First-principles data

Crystal & Space group & Theory & one-third of the trace of the electron mobility tensor at 300 K [cm² V⁻¹ s⁻¹] & Electron mobility along the stress direction at 300 K [cm² V⁻¹ s⁻¹] & Mean electron mobility transverse to the applied stress at 300 K [cm² V⁻¹ s⁻¹] & Hole mobility μ$_{h}$ at 300 K (averaged over directions) [cm² V⁻¹ s⁻¹] & 300 K mobility of holes in the loading direction [cm² V⁻¹ s⁻¹] & Average hole mobility perpendicular to the stress at 300 K [cm² V⁻¹ s⁻¹] \\
\hline
KMgH3 & Pm-3m & PBEsol on HSE06 bands + spin-orbit coupling & 885.4 & 885.4 & 885.4 & 197.8 & 197.8 & 197.8 \\